First-principles data

Q: What does r2SCAN+rVV10 give for Sn3Te2Se (space group Pnma)?
A: The modulus of elasticity in shear is 16 GPa and the elastic modulus (E) is 41 GPa.

Task: estimate the r2SCAN meta-GGA result for Hg4CdSe5 (space group I-4m2).
Answer: modulus of elasticity in shear 14 GPa and elastic modulus (E) 38 GPa

Q: What does r2SCAN+rVV10 give for Nb2SiTe4 (space group P-1)?
A: The modulus of elasticity in shear is 28 GPa and the elastic modulus (E) is 68 GPa.

Task: estimate the r2SCAN+rVV10 result for CdIn4Sb4S (space group I-4).
Answer: modulus of elasticity in shear 20 GPa and elastic modulus (E) 52 GPa

Task: estimate the r2SCAN+rVV10 result for Al2Te2Se (space group Cc).
Answer: modulus of elasticity in shear 19 GPa and elastic modulus (E) 47 GPa

Task: estimate the r2SCAN meta-GGA result for MoSi2-type Ti2Zn (space group I4/mmm).
Answer: modulus of elasticity in shear 60 GPa and elastic modulus (E) 154 GPa

Task: estimate the r2SCAN+rVV10 result for Ag2HgSiSe2S2 (space group P1).
Answer: modulus of elasticity in shear 15 GPa and elastic modulus (E) 40 GPa

Q: What does GGA-PBEsol give for Pr2Zn7Al (space group P-4m2)?
A: The modulus of elasticity in shear is 41 GPa and the elastic modulus (E) is 106 GPa.